DFT results

zinc blende Al0.67Sc0.33N with Be on 8.33% of the cation sites and O on 8.33% of the anion sites, stress-free, one quasi-random Al28Sc16Be4N44O4 cell by LDA (remark: not checked against measurements) => energy relative to the wurtzite phase 107.3 meV per formula unit
layered hexagonal (held flat) GaN with Li on 8.33% of the cation sites and Nb on 8.33% of the cation sites, stress-free, one quasi-random Ga40Li4Nb4N48 cell by r2SCAN (remark: not checked against measurements) => energy relative to the wurtzite phase 271.7 meV per formula unit
sphalerite-structure AlN substituted with oxygen on 6.25% of the anion sites and compensating metal vacancies on 2.08% of the cation sites, σ = 0, Al47N45O3 supercell by PBEsol (remark: not checked against measurements) => energy relative to the wurtzite phase 47.7 meV per formula unit
cubic zinc-blende GaN with 8.33% of the cations substituted by Sb, relaxed lattice parameters and positions (zero stress), one Ga44Sb4N48 SQS, no configurational averaging by r2SCAN+rVV10 (remark: not checked against measurements) => energy relative to the wurtzite phase 17.4 meV per formula unit
rs-Al0.75Sc0.25N with 16.7 cation% In, relaxed lattice parameters and positions (zero stress), one Al28Sc12In8N48 SQS, no configurational averaging by PBEsol (remark: the same calculation in r2SCAN+rVV10 missed its lab check) => energy relative to the wurtzite phase 176.1 meV per formula unit
rs-AlN with 41.7 cation% Cr, relaxed lattice parameters and positions (zero stress), one Al28Cr20N48 SQS, no configurational averaging by LDA (remark: the same calculation in r2SCAN+rVV10 missed its lab check; an electronic state is unsure; a structure has almost no gap, so the k-mesh may be too coarse; a structure wasn't relaxed in its final electronic state; sensitive to the k-mesh or electronic state) => energy relative to the wurtzite phase -210.6 meV per formula unit
rock salt GaN with Yb on 4.17% of the cation sites, stress-free, one quasi-random Ga46Yb2N48 cell by HSE06 on r2SCAN+rVV10 geometries (remark: the same calculation in r2SCAN+rVV10 missed its lab check) => energy relative to the wurtzite phase 883.7 meV per formula unit
rs-AlN with 25 cation% Er, relaxed lattice parameters and positions (zero stress), one Al36Er12N48 SQS, no configurational averaging by HSE06 on r2SCAN+rVV10 geometries (remark: the same calculation in r2SCAN+rVV10 missed its lab check) => energy relative to the wurtzite phase 350.5 meV per formula unit
AlN with 25% cation-site La doping in the layered-hexagonal (h-BN-type) phase, layers held planar, relaxed lattice parameters and positions (zero stress), one Al36La12N48 SQS, no configurational averaging by LDA (remark: not checked against measurements) => energy relative to the wurtzite phase 271.8 meV per formula unit
planar-constrained hexagonal h-AlN with 4.17% of the cations replaced by Mg and 4.17% by Sn, relaxed lattice parameters and positions (zero stress), one Al44Mg2Sn2N48 SQS, no configurational averaging by r2SCAN+rVV10 (remark: not checked against measurements) => energy relative to the wurtzite phase 223.0 meV per formula unit
cubic zinc-blende Al0.75Sc0.25N with 2.08% of the cations substituted by La, relaxed lattice parameters and positions (zero stress), one Al35Sc12LaN48 SQS, no configurational averaging by PBEsol (remark: not checked against measurements) => energy relative to the wurtzite phase 102.3 meV per formula unit
zinc and niobium co-doped zinc blende GaN, 25 at.% Zn and 12.5 at.% Nb on the cation sublattice, relaxed lattice parameters and positions (zero stress), one Ga30Zn12Nb6N48 SQS, no configurational averaging by PBEsol (remark: not checked against measurements) => energy relative to the wurtzite phase 37.4 meV per formula unit
cubic zinc-blende AlN with 8.33% of the cations substituted by B, relaxed lattice parameters and positions (zero stress), one Al44B4N48 SQS, no configurational averaging by PBEsol (remark: not checked against measurements) => energy relative to the wurtzite phase 42.4 meV per formula unit
planar-constrained hexagonal h-AlN with 25% of the cations replaced by Zn and 8.33% by W, relaxed lattice parameters and positions (zero stress), one Al32Zn12W4N48 SQS, no configurational averaging by r2SCAN (remark: not checked against measurements; a structure wasn't relaxed in its final electronic state; an electronic state is unsure; a structure has almost no gap, so the k-mesh may be too coarse) => energy relative to the wurtzite phase 219.5 meV per formula unit
rs-AlN with 50 cation% Sc, relaxed lattice parameters and positions (zero stress), one Al24Sc24N48 SQS, no configurational averaging by r2SCAN (remark: the same calculation in r2SCAN+rVV10 missed its lab check) => energy relative to the wurtzite phase 39.4 meV per formula unit
NaCl-type GaN with 8.33% Mg and 8.33% Hf substitution on the cation sublattice, relaxed lattice parameters and positions (zero stress), one Ga40Mg4Hf4N48 SQS, no configurational averaging by LDA (remark: the same calculation in r2SCAN+rVV10 missed its lab check) => energy relative to the wurtzite phase 603.2 meV per formula unit
calcium and hafnium co-doped zinc blende AlN, 12.5 at.% Ca and 12.5 at.% Hf on the cation sublattice, relaxed lattice parameters and positions (zero stress), one Al36Ca6Hf6N48 SQS, no configurational averaging by r2SCAN (remark: not checked against measurements) => energy relative to the wurtzite phase 74.5 meV per formula unit
cubic zinc-blende Al0.83Sc0.17N with 16.7% of the cations substituted by Lu, relaxed lattice parameters and positions (zero stress), one Al32Sc8Lu8N48 SQS, no configurational averaging by r2SCAN (remark: not checked against measurements) => energy relative to the wurtzite phase 105.9 meV per formula unit
calcium and niobium co-doped zinc blende GaN, 4.17 at.% Ca and 2.08 at.% Nb on the cation sublattice, relaxed lattice parameters and positions (zero stress), one Ga45Ca2NbN48 SQS, no configurational averaging by r2SCAN (remark: not checked against measurements) => energy relative to the wurtzite phase 31.3 meV per formula unit
AlN with 8.33% cation-site Sc doping in the layered-hexagonal (h-BN-type) phase, layers held planar, relaxed lattice parameters and positions (zero stress), one Al44Sc4N48 SQS, no configurational averaging by HSE06 on r2SCAN+rVV10 geometries (remark: not checked against measurements) => energy relative to the wurtzite phase 172.2 meV per formula unit
layered hexagonal (held flat) ZnO with uncompensated vacancies on 4.17% of the O sites, stress-free, Zn48O46 cell by r2SCAN+rVV10 (remark: not checked against measurements) => energy relative to the wurtzite phase 120.7 meV per formula unit
zinc and vanadium co-doped zinc blende AlN, 33.3 at.% Zn and 16.7 at.% V on the cation sublattice, relaxed lattice parameters and positions (zero stress), one Al24Zn16V8N48 SQS, no configurational averaging by LDA (remark: not checked against measurements) => energy relative to the wurtzite phase 6.3 meV per formula unit
(Zn, O)-codoped AlN in the layered hexagonal structure (buckling fixed at zero, 8.33% cation and 8.33% anion substitution, respectively), relaxed lattice parameters and positions (zero stress), one Al44Zn4N44O4 SQS, no configurational averaging by r2SCAN (remark: not checked against measurements) => energy relative to the wurtzite phase 234.4 meV per formula unit
cubic zinc-blende ZnO with 50% of the cations substituted by Ca, relaxed lattice parameters and positions (zero stress), one Zn24Ca24O48 SQS, no configurational averaging by r2SCAN (remark: not checked against measurements) => energy relative to the wurtzite phase 79.1 meV per formula unit